DFT results

Q: What does rev-vdW-DF2 with HSE06 band edges give for interstitial N in tetragonal BaTiO3 in P4mm (with the pure elements as reservoirs) (remark: the perfect host is probably unstable at 0 K; a lower state may be missing; not checked against measurements)?
A: The formation energy with Fermi level in mid gap is 4.28 eV and the most stable charge with Fermi level in mid gap is 2 e.

Q: What does transition-state theory with Eckart tunneling on ωB97M-V//ωB97X-D3(BJ) give for the gas-phase reaction Ru(dmbd)(CO)2 + Si(NH2)(OSiH3)3 → RuH(NHSi(OSiH3)3)(dmbd)(CO)2 (second reactant: a molecular model of an amino group on oxide; surface modeled: silicon oxynitride; dmbd: 2,3-dimethylbutadiene) (remark: not checked against measurements)?
A: The log10 of the rate constant in cm³ molecule⁻¹ s⁻¹ (100 °C, high-pressure limit) is -25.2, the log10 of the rate constant in cm³ molecule⁻¹ s⁻¹ (200 °C, high-pressure limit) is -23.7, the log10 of the rate constant in cm³ molecule⁻¹ s⁻¹ (300 °C, high-pressure limit) is -22.7 and the log10 of the rate constant in cm³ molecule⁻¹ s⁻¹ (400 °C, high-pressure limit) is -22.0.

Q: What does r2SCAN+rVV10 give for Ru grown pseudomorphically on clean TiN(111) with Ti termination (3 monolayers) (remark: the slab's magnetism may be an artefact)?
A: The work function is 4.58 eV, the shortest distance from the first layer to substrate Ti is 2.71 Å, the Bader charge per atom of the first layer is -0.66 e, the magnitude of the top layer's Hirshfeld spin moment per atom is 0.00 μB and the top layer's d-band centre relative to the Fermi level is -1.44 eV.

Q: What does RPBE//r2SCAN+rVV10 give for the reaction C6H9* + H2 → hexyne + H* at a full inhibitor layer of 3-hexyne (bound by hexyne → C6H9* + ½ H2; 2.7 per nm²) on bare Cu(111) (1.48 nm² cell) (remark: r2SCAN+rVV10 missed its lab check on layers' densities and losses; a higher saddle may lie on the way)?
A: The activation barrier (from the adsorbed state) is 0.89 eV and the transition-state energy (relative to the separated reactants) is 1.06 eV.

Q: What does HSE06 on r2SCAN geometries (VASP) give for H interstitial at the (111) ISF in germanium in Fd3̄m, #227 (charge +1, relative to its lowest site in the bulk) (remark: not checked against measurements)?
A: The site energy (1.6 Å from the fault's middle, beside 2 Ge) is -0.057 eV.

Task: estimate the transition-state theory on ωB97M(2)//PBE0-D3(BJ) result for the gas-phase reaction Mo(OMe)6 → MoH(OMe)5 + HCHO (remark: not checked against measurements).
Answer: log10 of the high-pressure rate constant in s⁻¹ (200 °C) -10.5, log10 of the high-pressure rate constant in s⁻¹ (300 °C) -6.3 and log10 of the high-pressure rate constant in s⁻¹ (400 °C) -3.4

Q: What does ωB97M(2)//PBE0-D3(BJ) give for the gas-phase reaction [Hf(SMe)4]2 → 2 Hf(SMe)4 (remark: not checked against measurements)?
A: The dissociation enthalpy at 298 K is 192.6 kJ/mol.

Task: estimate the CCSD(T)//ωB97X-D3(BJ) result for gaseous CoO(OH)2 (name: dihydroxooxocobalt) (remark: not checked against measurements).
Answer: vertical ionization energy 10.76 eV, vertical electron affinity 2.20 eV, adiabatic electron affinity 3.11 eV and anion vertical detachment energy 4.03 eV

Q: What does ωB97M-V//ωB97X-D3(BJ) give for the gas-phase reaction Hf(N(CH3)2)4 + cyclo[NHSiH2NHSiH2] → Hf(NHSiH2NHSiH2N(CH3)2)(N(CH3)2)3 (second reactant: a molecular model of a silazane ring of two Si; surface modeled: silicon nitride) (remark: not checked against measurements; a structure keeps a stray imaginary mode)?
A: The transition-state enthalpy at 298 K (relative to the separated reactants, singlet path, step 2 of 2) is -78.6 kJ/mol.

Task: estimate the r2SCAN+rVV10 result for a free-standing (001) film of 6 cation layers cut from polar orthorhombic (Pca21) HfO2 (polar axis c, 1×2 cell, with 2 × (OH⁻ added on the positive face and H⁺ added on the negative face), doped with 1 Zr for Hf per 52 Å² cell, dopants in the middle layers) (remark: not checked against measurements).
Answer: solution energy (taking up monoclinic ZrO2 and giving off monoclinic HfO2) -0.019 eV per Zr

Q: What does HSE06 (partly with r2SCAN force constants) + T-matrix and Boltzmann transport give for a carbon substitutional on aluminum (CAl) in aluminum arsenide (charge +1, no free-carrier scattering) (remark: the same calculation in r2SCAN missed its lab check on dopants that give free carriers; the defect's scattering is probably a little low)?
A: The lattice thermal conductivity at 300 K (1e17 defects/cm³) is 99.9 W/(m K), the lattice thermal conductivity at 300 K (1e18 defects/cm³) is 97.9 W/(m K), the lattice thermal conductivity at 300 K (1e19 defects/cm³) is 84.0 W/(m K), the lattice thermal conductivity at 300 K (1e20 defects/cm³) is 48.5 W/(m K) and the lattice thermal conductivity at 300 K (1e21 defects/cm³) is 21.1 W/(m K).

Q: What does r2SCAN on r2SCAN+rVV10 geometries give for intact adsorbed HfCl4 on hydroxylated MgO(111) surface with 13.1 bridging OH groups per nm² (coverage 1.09 per nm²)?
A: The shift of the vacuum level by the adsorbate (relative to the adsorbate-free surface) is 3.97 eV.

Task: estimate the RPBE//rev-vdW-DF2 result for cyclo[CH₂CH₂CH₂CH₂CH]* + * → cyclo[CH₂CH₂CH₂CHCH]* + H* on TiN(100) (N/Ti-terminated).
Answer: activation barrier from the adsorbed reactant 1.07 eV

Task: estimate the r2SCAN+rVV10 result for the reaction HfCl4 → HfCl3* + Cl* at a full inhibitor layer of (dimethylamino)dimethyl(octyl)silane (bound by SiMe2(nOct)(NMe2) → SiC11H26N* + CH3*; 1.3 per nm²) on clean (110) surface of tungsten (1.48 nm² cell) (remark: not checked against measurements).
Answer: reaction energy (from the separated reactants to the adsorbed products) -1.54 eV

Q: What does transition-state theory on HSE06-D3(BJ)//r2SCAN+rVV10 give for tetrakis(dimethylamido)hafnium adsorbed on a full inhibitor layer of hexamethyldisilazane (bound by SiMe3(NHSiMe3) + H* → SiC3H9* + SiC3H11N; 2.5 per nm²) on amorphous HfO₂ with 6.7×10¹⁴ OH/cm² (1.19 nm² cell, gas at 10 Pa) (remark: not checked against measurements; one patch of a glass that a learned potential made; with estimated vibrations)?
A: The log10 of the equilibrium fractional coverage by the intact molecule, ignoring reactions (250 °C) is -7.2.

Q: What does LAK on r2SCAN geometries give for the 12 In atoms in amorphous In-Ga-Zn-O (In:Ga:Zn = 1:3:2) (defect-free, quenched sample 1) (remark: such values missed their lab check, which had only other elements; a learned potential made the glass)?
A: The mean size of the quadrupole coupling C_Q of ¹¹⁵In (over all) is 248 MHz, the mean size of the quadrupole coupling C_Q of ¹¹⁵In (over the 8 bonded to 5 O) is 257 MHz and the mean size of the quadrupole coupling C_Q of ¹¹⁵In (over the 3 bonded to 6 O) is 217 MHz.